DFT results

beta-Si3N4 [No. 176], Mg substitutional on Si neighboring a N vacancy defect, charge -2, spin 1/2, on the N site with 3 Si at a mean 1.73 Å, about Cs symmetry, nucleus: N with 3 Si at 1.72 to 1.78 Å, 1.78 Å from the atom with the most spin
functional: DFT-HSE06
principal component of A(¹⁴N) with the smallest absolute value: 7.28 MHz
¹⁴N principal hyperfine coupling constant (middle by magnitude): 7.35 MHz
A(¹⁴N) principal value (largest in magnitude): 9.18 MHz
core contribution to A_iso(¹⁴N): -0.30 MHz

wurtzite AlN [P63mc], C on Al's site, charge -2, spin 1/2, about Cs symmetry, nucleus: N with 1 C at 1.53 Å and 3 Al at 1.88 to 1.95 Å, 1.53 Å from the atom with the most spin, mean of 2 alike
functional: DFT-HSE06
remark: this charge is never the stable one
principal component of A(¹⁴N) with the smallest absolute value: -1.79 MHz
¹⁴N principal hyperfine coupling constant (middle by magnitude): -2.91 MHz
A(¹⁴N) principal value (largest in magnitude): 7.38 MHz
core contribution to A_iso(¹⁴N): -2.27 MHz

wurtzite GaN, Si substitutional on Ga neighboring a Ga vacancy defect, charge +1, spin 3/2, about C1 symmetry, nucleus: N with 3 Ga at 1.93 to 1.94 Å, with the most spin
functional: DFT-HSE06
remark: a state with opposed spins is lower; the ground state is unsure
principal component of A(¹⁴N) with the smallest absolute value: -1.55 MHz
¹⁴N principal hyperfine coupling constant (middle by magnitude): -1.59 MHz
A(¹⁴N) principal value (largest in magnitude): 37.5 MHz
core contribution to A_iso(¹⁴N): -13.3 MHz

hexagonal BN, interstitial H neighboring interstitial H, at the measured lattice, charge +1, spin 1/2, about Cs symmetry, nucleus: N with 3 B at 1.46 Å, 1.86 Å from the atom with the most spin
functional: DFT-HSE06
remark: this charge is never the stable one
principal component of A(¹⁴N) with the smallest absolute value: 9.64 MHz
¹⁴N principal hyperfine coupling constant (middle by magnitude): 9.66 MHz
A(¹⁴N) principal value (largest in magnitude): 34.4 MHz
core contribution to A_iso(¹⁴N): -7.87 MHz

Si2N2O [No. 36], Zn substitutional on Si, charge +1, spin 3/2, about C1 symmetry, nucleus: N with 2 Si at 1.74 to 1.75 Å and 1 Zn at 1.97 Å, with the most spin, mean of 2 alike
functional: DFT-HSE06
remark: not fully relaxed
principal component of A(¹⁴N) with the smallest absolute value: -1.45 MHz
¹⁴N principal hyperfine coupling constant (middle by magnitude): -2.78 MHz
A(¹⁴N) principal value (largest in magnitude): 35.4 MHz
core contribution to A_iso(¹⁴N): -12.9 MHz